| Formula | Symmetry | Method | Remark | Formation energy from the elements [eV per atom] |
|---|---|---|---|---|
| ordered Cd0.5Hg0.5S | P3m1, trigonal | PW91 | doubtful: it includes the strain energy of another functional's geometry | -0.37 |
| GeCrTe3 | R-3, rhombohedral | r2SCAN+rVV10 | doubtful: it includes the strain energy of another functional's geometry | -0.28 |
| TaMoN2 | P3m1, trigonal | DFT (PBEsol) | - | -0.59 |
| BaSrTiSnO6 | Pmm2 | r2SCAN meta-GGA | doubtful: it includes the strain energy of another functional's geometry | -2.95 |
| Al6As3PSb2 | C2, monoclinic | DFT (PBEsol) | - | -0.31 |
| TiSnS4 | Imma, orthorhombic | DFT (PBEsol) | - | -0.91 |
| PtNi6 | C2/m, monoclinic | MACE-MPA-0 (machine-learned potential) | - | -0.01 |
| CaZrAl2Pb2 | I4mm, tetragonal | DFT-LDA | - | -0.27 |
| Cd3ZnSe4 | Pc | DFT (PBEsol) | - | -0.58 |
| Mg5Zn2O7 | R-3m, rhombohedral | DFT (PBEsol) | - | -2.41 |
| Ti2TaWN2 | P4mm, tetragonal | PET-MAD-S 1.6 (machine-learned potential) | - | -0.62 |
| TiPdGe | P-62m, hexagonal | PET-OMAD-S (machine-learned potential) | - | -0.76 |
| Nb2MoSi6 | C222 | r2SCAN meta-GGA | - | -0.49 |
| thallium gallium disulfide | P3m1, trigonal | DFT-LDA | doubtful: it includes the strain energy of another functional's geometry | -0.43 |
| Ti3Mo3Co7 | R3m, rhombohedral | DFT (PBEsol) | - | -0.22 |
| TaNbN2 | P-6m2 | DFT (PBE) | doubtful: it includes the strain energy of another functional's geometry | -1.24 |